First-principles data

With r2SCAN+SOC, we obtain for TaF5 [Pnma] a magnitude of the valence-band spin splitting of 0.00 meV, a linear-in-k valence-band spin-splitting parameter of 0.00 eV Å, a conduction-band spin splitting of 0.00 meV and a linear spin-splitting coefficient of the conduction band of 0.00 eV Å.
With r²SCAN, we obtain for Ga2ZnMgSr [I-4m2] a plasma frequency ω_p of 5.53 eV, an rms Fermi velocity ⟨v_F²⟩^(1/2) of 8.59 ×10⁵ m/s, a resistivity–mean free path product (ρλ) of 14.1 ×10⁻¹⁶ Ω m², a lowest Drude plasma frequency of 5.02 eV, a maximum Drude plasma frequency of 6.43 eV and a product of resistivity and electron mean free path along the most favourable axis of 11.0 ×10⁻¹⁶ Ω m².